First-principles data

Nb2N in P-31m, H migration by the interstitial mechanism | r2SCAN+rVV10 on rescaled r2SCAN geometries (remark: not checked against measurements; reaching this path from the most stable site may cost more) | migration barrier for diffusion within the (001) plane (without zero-point energy) 0.54 eV | migration barrier for diffusion within the (001) plane (with zero-point energy from r2SCAN) 0.61 eV
Ni2Al3 in P-3m1, H migration by the interstitial mechanism | r2SCAN+rVV10 on rescaled r2SCAN geometries (remark: not checked against measurements) | migration barrier for diffusion within the (001) plane (without zero-point energy) 0.64 eV | migration barrier for diffusion within the (001) plane (with zero-point energy from r2SCAN) 0.62 eV
TiAl3 in I4/mmm, interstitial N (N_{i}) diffusion | RPBE on rescaled r2SCAN geometries (remark: not checked against measurements) | migration barrier for diffusion within the (001) plane (without zero-point energy) 1.28 eV | migration barrier for diffusion within the (001) plane (with zero-point energy from r2SCAN) 1.27 eV
TaN in P-6m2, B migration by the interstitial mechanism, at rest B takes a site of N and pushes that atom out | RPBE on rescaled r2SCAN geometries (remark: not checked against measurements; the path seems to pass a lower site, so the real barrier is higher; reaching this path from the most stable site may cost more) | migration barrier for diffusion within the (001) plane (without zero-point energy) 0.63 eV | migration barrier for diffusion within the (001) plane (with zero-point energy from r2SCAN) 0.59 eV